DFT results

When a (010)-oriented surface of wolframite-type magnesium molybdate (No. 13) (5.7 Å slab) is calculated with HISS, the electron affinity is 3.38 eV.
When the (11-20) surface of Cd5S3Te2 (R3m) (8.6 Å film) is calculated with HISS, the electron affinity is 3.79 eV.
When a (110)-oriented surface of NaCdAs (No. 216) (4.6 Å slab) is calculated with LDA, the electron affinity is 2.75 eV.
We ran MS0 on a (001)-oriented surface of Sc4CSn2 (No. 139) (14.8 Å slab) and found that its electron affinity is 3.53 eV.
When a (11-20) film of BeZnS2 (~7 Å thick ({110} of the parent cubic lattice), outermost S replaced by Se) is calculated with GGA-PBEsol, the electron affinity is 3.21 eV.
When a (100)-oriented surface of Fr2VOF5 (No. 107) (12.7 Å slab) is calculated with HSE06, the electron affinity is 3.99 eV.
We ran r²SCAN+D3(BJ) on a sheet of W3MoS7Se (No. 6) (1 layer thick) (remark: doubtful) and found that its electron affinity is 3.93 eV.
We ran HISS on a sheet of CoTeMoO6 and found that its electron affinity is 4.51 eV.
When a (110)-oriented surface of RbHgF2Br (No. 11) (3.9 Å slab) is calculated with LDA, the electron affinity is 3.56 eV.
When a (100)-oriented surface of Sr3AsBi (No. 59) (4.8 Å slab) is calculated with r²SCAN, the electron affinity is 2.59 eV.
We ran HISS on the (100) surface of Ba2MgS2I2 (I4/mmm) (12.4 Å film) and found that its electron affinity is 2.00 eV.
When a (010)-oriented surface of RbLiCdS2 (No. 12) (8.4 Å slab) is calculated with HISS, the electron affinity is 2.28 eV.